Computed values

Q: What does PBE give for TiPdSi2 (space group Pmn21) (-4.5% biaxial strain in the (001) plane)?
A: The maximum first-shell Ti–neighbour separation r_max is 3.404 Å and the relative change in the (001) interplanar spacing is 4.986 %.

Task: estimate the r2SCAN result for ordered Hf₀.₂₅Ti₀.₇₅O₂ (space group Immm, #71) (+1.2% (001) biaxial strain).
Answer: maximum first-shell Ti–neighbour separation r_max 2.027 Å and relative change in the (001) interplanar spacing -0.403 %

Task: estimate the PBE result for HfTi₄C₂N₃ (space group Imm2, #44) (-1% (001) biaxial strain).
Answer: maximum first-shell Ti–neighbour separation r_max 2.244 Å and relative change in the (001) interplanar spacing 0.560 %

Q: What does PBEsol give for HfZr₃Ti₂N₆ (space group Cm, #8) (-0.5% (001) biaxial strain)?
A: The maximum first-shell Ti–neighbour separation r_max is 2.247 Å and the relative change in the (001) interplanar spacing is 0.335 %.